Simulation summary

With HSE06-D3(BJ) on r2SCAN+rVV10 geometries, we obtain for one O atom on free-standing monolayer h-BN with a single B vacancy whose 3 rim atoms are replaced by O (at the transition state for passing through) (remark: bonds of the sheet break open; changing places with one of the sheet's atoms may be far easier) a computed gap between the filled and empty levels at Γ (in a periodic sheet of 71 atoms) of 5.44 eV.
With HSE06-D3(BJ) on r2SCAN+rVV10 geometries, we obtain for one C atom on ML h-BN (freestanding, no defects) (at the transition state for passing through) (remark: bonds of the sheet break open) a computed gap between the filled and empty levels at Γ (in a periodic sheet of 72 atoms) of 2.32 eV.
With HSE06-D3(BJ) on r2SCAN+rVV10 geometries, we obtain for one He atom on free-standing pristine monolayer 1H-MoTe2 (in its physisorption well) a computed gap between the filled and empty levels at Γ (in a periodic sheet of 63 atoms) of 1.52 eV.